ωB97M-V/SMD//B3LYP-D4 with no outer waters predicts that the aqueous species Bi(C2H4NO2)(OH)(H2O)3⁺ (pentagonal pyramidal, singlet, ligand bound by 1 amine N and 1 carboxyl O; ligand, in any protonation state: glycinate) has a Bi IAO atomic charge of 1.73 e, an intrinsic-atomic-orbital partial charge of the glycinate ligand of -0.49 e, a mean IAO charge of the aqua ligands of 0.10 e, an IAO charge on the hydroxide ligand of -0.54 e and a highest IAO charge on any H atom of 0.428 e.